Computed values

r²SCAN gives tetragonal ScGeSe (#129) a magnetic moment of 0.00 μ_B/atom.
r²SCAN gives monoclinic Hf2N2Te (#11) a magnetic moment of 0.00 μ_B/atom.
r²SCAN predicts that monoclinic RbAl6Si2F27 (#5) has a D_calc of 3.33 g/cm^3, an energy relative to competing phases of 22 meV/atom and an atomisation energy per atom of 5.23 eV atom⁻¹.
r²SCAN gives a (11-21)-oriented hexagonal LiNi5Sn3 surface (#193) (treated as non-magnetic) a surface energy per unit area of 1.18 J/m2.